With rSCAN, we obtain for monoclinic tantalum diarsenide (TaAs2) in C2/m, monoclinic (remark: doubtful: it includes the strain energy of another functional's geometry) an energy of formation of -0.55 eV/atom.
Calculations on rhombohedral Mg3O6Y2 in R3m, rhombohedral with r2SCAN meta-GGA yield an energy of formation of -3.23 eV/atom.
Calculations on MnB4 in Immm with DFT (PBEsol) yield an energy of formation of -0.32 eV/atom.
With r2SCAN meta-GGA, we obtain for Ir3Ga in Fm-3m an energy of formation of 0.18 eV/atom.